- bismuth oxyselenide (I4/mmm): HSE06 theoretical smallest direct gap 2.205 eV